compound, symmetry, system, theory, result
tetragonal Zn2SnSiAs4, "I-42m, #121", -, DFT (r2SCAN), highest phonon frequency 413 cm-1; highest longitudinal phonon frequency at gamma 413 cm-1; mean phonon frequency 185 cm-1; Debye temperature of the mean phonon frequency 356 K; widest phonon gap 106 cm-1; zero point energy 34.5 meV/atom
β-Y2Si2O7, -, p-type transport, r²SCAN with spin–orbit coupling, Seebeck coefficient at 600 K (doping 1e+18 per cm³) 795 μV/K; Seebeck coefficient at 600 K (doping 1e+19 per cm³) 597 μV/K; Seebeck coefficient at 600 K (doping 1e+20 per cm³) 400 μV/K; Seebeck coefficient at 600 K (doping 1e+21 per cm³) 211 μV/K